First-principles data

Ta2Nb2V7Ge [R-3m, No. 166] by r2SCAN meta-GGA → formation energy per atom -0.19 eV atom⁻¹
Ac2Te3S2 [Cmcm, No. 63] by r2SCAN meta-GGA → formation energy per atom -1.69 eV atom⁻¹
LaRh2B2 [Fddd, No. 70] by r2SCAN meta-GGA → formation energy per atom -0.76 eV atom⁻¹
TlCuHfSe3 [Cmcm] by r2SCAN+rVV10 → formation energy per atom -0.99 eV atom⁻¹